DFT results

r2SCAN+rVV10 run on adsorbate-free Ru(0001), band of the antisymmetric C-H stretch of CH2 bonded to O and Ru (one mode per cell) at the reacting site after the step OMe* → H2C=O* + H* (earlier: OMe is adsorbed alone), simulation cell of 1.0 nm² (remark: such values missed their lab check in r2SCAN+rVV10; the product may have lower forms) finished: harmonic wavenumber = 3041 cm-1, anharmonic wavenumber (Morse estimate) = 2902 cm-1, harmonic wavenumber with D in place of H = 2261 cm-1
GGA-PBEsol run on hydroxylated α-Al2O3(0001) with a bridging OH density of 15.3 nm⁻², band of the bend of OH bonded to two Al (the highest in wavenumber of 4 such; one mode per cell) at the reacting site after the step O-H* + Si(nPr)Cl3 → O-Si(nPr)Cl2* + HCl, simulation cell of 1.4 nm² (remark: such values missed their lab check in r2SCAN+rVV10; the product may have lower forms) finished: harmonic wavenumber = 1085 cm-1
PBEsol at r2SCAN's lattice run on HfZrO4 (Pc), C on O's site next to W on Hf's site, polar orthorhombic phase, Hf and Zr in alternate (001) planes, charge -1, at a 3-fold site of O, C1 symmetry, local vibrational mode: the only one, mainly a stretch of W-C (remark: its lab check passed, but had no case like this) finished: harmonic wavenumber = 1000 cm-1
HSE06 at r2SCAN's lattice run on monoclinic HfO2, silicon substituting for hafnium adjacent to niobium substituting for hafnium, charge 0, C1 symmetry, local vibrational mode: the highest of 2, mainly a stretch of O-Si (remark: its lab check passed, but had no case like this) finished: harmonic wavenumber = 944 cm-1
r2SCAN+rVV10 run on SiO2(101) (α-cristobalite, 4.9 single silanols/nm²), band of the antisymmetric C-H stretch of CH2 bonded to two C (mixed with the C-H stretch of CH bonded to two C and Ir; 3 modes per cell) at the reacting site after the step O-H* + Ir(EtCp)(cod) → O-Ir(cod)* + EtCpH (cod = 1,5-cyclooctadiene), simulation cell of 1.6 nm² (remark: such values missed their lab check in r2SCAN+rVV10; the product may have lower forms) finished: harmonic wavenumber (intensity-weighted mean) = 3074 cm-1, anharmonic wavenumber (Morse estimate) = 2942 cm-1, harmonic wavenumber with D in place of H = 2274 cm-1
r2SCAN+rVV10 run on adsorbate-free Ir(111), band of the antisymmetric deformation of CH3 bonded to Pt (6 modes per cell) at the reacting site after the step Pt(MeCp)Me3 → C9H15Pt* + H* (Pt(MeCp)Me3 dissociates at a C-H bond of the ring's methyl), simulation cell of 1.0 nm² (remark: such values missed their lab check in r2SCAN+rVV10; the product may have lower forms) finished: harmonic wavenumber (intensity-weighted mean) = 1443 cm-1, harmonic wavenumber with D in place of H = 1049 cm-1
RPBE at r2SCAN's lattice run on hexagonal La2O3, nitrogen substituting for oxygen adjacent to germanium substituting for lanthanum, charge 0, at a 4-fold site of O, C1 but nearly Cs symmetry, local vibrational mode: the highest of 2 found about its light atoms, mainly a stretch of Ge-N (remark: its lab check passed, but had no case like this) finished: harmonic wavenumber = 740 cm-1
HSE06 at r2SCAN's lattice run on 4H-SiC, phosphorus substituting for carbon adjacent to magnesium substituting for silicon, 4H polytype, charge 0, Cs but nearly C3v symmetry, local vibrational mode: the highest of 4, mostly of atoms other than the defect's Mg (remark: may lie within the host's longitudinal optical band) finished: harmonic wavenumber = 978 cm-1
r2SCAN+rVV10 run on Mo(110)-(2×1)-O with O in threefold hollows at half-monolayer coverage, band of the rock of NH2 bonded to Mo and N (mixed with the twist of NH2 bonded to Mo and N; bend of NH bonded to two Mo and N; one mode per cell) at the reacting site after the step N2H4 → NHNH2* + H* (N2H4 dissociates at a bond to H), simulation cell of 1.1 nm² (remark: such values missed their lab check in r2SCAN+rVV10; the product may have lower forms) finished: harmonic wavenumber = 636 cm-1, harmonic wavenumber with D in place of H = 477 cm-1
r²SCAN run on 2H-MoS2 (P63/mmc), C on S's site next to a vacancy of S, 2H polytype, at the measured lattice, charge -1, Cs but nearly C3v symmetry, local vibrational mode: the 3rd highest of 3 finished: harmonic wavenumber = 532 cm-1, harmonic wavenumber (¹³C in place of ¹²C at the defect's C) = 518 cm-1
r²SCAN run on zircon-type HfSiO4, vacancy on the silicon sublattice adjacent to phosphorus substituting for silicon, charge -3, C1 symmetry, local vibrational mode: the only one (remark: its lab check passed, but had no case like this; the structure may be metastable in r2SCAN; may lie within the host's longitudinal optical band) finished: harmonic wavenumber = 1155 cm-1
GGA-PBEsol run on adsorbate-free Al(111), band of the Mo-F stretch of F bonded to Al and Mo (the 2nd highest in wavenumber of 3 such; one mode per cell) at the reacting site after the step MoF6 → MoF5* + F*, simulation cell of 1.1 nm² (remark: such values missed their lab check in r2SCAN+rVV10; the product may have lower forms) finished: harmonic wavenumber = 361 cm-1
GGA-PBEsol run on sphalerite-type ZnS(110) with a 2:1 mix of molecular and dissociated (SH + H) H2S, totaling one molecule per surface Zn, band of the S-H stretch of weakly hydrogen-bonded SH2 bonded to Zn (the highest in wavenumber of 4 such; one mode per cell), simulation cell of 1.2 nm² finished: harmonic wavenumber = 2267 cm-1
RPBE at r2SCAN's lattice run on cubic Y2O3 (Ia-3), Si on Y's site next to a vacancy of O, charge +3, C1 symmetry, local vibrational mode: the highest of 4 (remark: its lab check passed, but had no case like this) finished: harmonic wavenumber = 792 cm-1
r²SCAN run on zinc-blende GaAs (F-43m, No. 216), interstitial lithium atom adjacent to antisite gallium on the arsenic sublattice, charge -1, C3v symmetry, local vibrational mode: the 3rd highest of 3, mostly of atoms other than the defect's Li (remark: may lie within the host's longitudinal optical band) finished: harmonic wavenumber = 297 cm-1, harmonic wavenumber (64-site cell, one k-point) = 301 cm-1, harmonic wavenumber (⁶Li in place of ⁷Li at the defect's Li) = 298 cm-1
GGA-PBEsol run on OH–Si(111) with one OH on every atop site, band of the torsion of OH bonded to Si (2 modes per cell) at the reacting site before the step O-H* + MoO2Cl2 → O-MoO2Cl* + HCl, simulation cell of 1.2 nm² (remark: an idealized termination; less sure, as it couples to atoms that were held) finished: harmonic wavenumber (intensity-weighted mean) = 323 cm-1
r²SCAN run on zinc-blende InP, native phosphorus interstitial, charge +1, Cs symmetry, further mode above the host's phonon bands: the 2nd highest of 3, largest on a P with 4 In as neighbours finished: harmonic wavenumber = 350 cm-1
r²SCAN run on 2H-WSe2, interstitial hydrogen atom adjacent to niobium substituting for tungsten, 2H polytype, at the measured lattice, charge 0, C2v symmetry, local vibrational mode: the 4th highest of 4, mostly of atoms other than the defect's H (remark: may lie within the host's longitudinal optical band) finished: harmonic wavenumber = 325 cm-1
r2SCAN+rVV10 run on bare Rh(111), band of the antisymmetric deformation of CH3 bonded to O (2 modes per cell) at the reacting site before the step OMe* + H* → MeOH (earlier: MeOH dissociates at a bond to H), 1.0 nm² cell (remark: such values missed their lab check in r2SCAN+rVV10) finished: harmonic wavenumber (intensity-weighted mean) = 1463 cm-1, harmonic wavenumber with D in place of H = 1057 cm-1
r²SCAN run on bixbyite In2O3 (Ia-3, No. 206), vacancy on the oxygen sublattice adjacent to silicon substituting for indium, charge +3, C1 symmetry, local vibrational mode: the highest of 4 (remark: its lab check passed, but had no case like this) finished: harmonic wavenumber = 836 cm-1, harmonic wavenumber (³⁰Si in place of ²⁸Si at the defect's Si) = 825 cm-1
rev-vdW-DF2 run on β-Si3N4(10-10) surface terminated with 4.5 NH2 and 4.5 NH per nm², band of the antisymmetric N-H stretch of hydrogen-bonded NH2 bonded to Si (6 modes per cell) at the reacting site before the step N-H* + HfCl4 → N-HfCl3* + HCl, simulation cell of 1.3 nm² (remark: such values missed their lab check in r2SCAN+rVV10) finished: harmonic wavenumber (intensity-weighted mean) = 3419 cm-1
PBEsol at r2SCAN's lattice run on β-Ga2O3 (C2/m), Be on Ga's site next to interstitial Li, charge 0, at a 4-fold site of Ga, Cs symmetry, local vibrational mode: the highest of 2 (remark: its lab check passed, but had no case like this) finished: harmonic wavenumber = 972 cm-1
r2SCAN+rVV10 run on amorphous InGaZnO4 with a surface OH density of 6.9 nm⁻², loss peak (mostly the O-H stretch of hydrogen-bonded OH bonded to two Zn) in the infrared difference spectrum (after less before, reacting groups only, field normal to the surface, 20 cm-1 line width) of the step O-H* + O-AlCl2* → (O)2AlCl* + HCl (earlier: AlCl3 monomer binds at O-H and loses Cl as HCl), simulation cell of 1.2 nm² (remark: such values missed their lab check in r2SCAN+rVV10; one small patch, and a learned potential made the glass; other bonds also changed, which the equation doesn't show; the product may have lower forms) finished: harmonic wavenumber = 3659 cm-1
HSE06 at r2SCAN's lattice run on GaSb-I, interstitial hydrogen atom adjacent to an interstitial hydrogen atom, charge 0, C1 but nearly Cs symmetry, local vibrational mode: the highest of 4, mainly a stretch of H-H finished: harmonic wavenumber (64-site cell, one k-point) = 4096 cm-1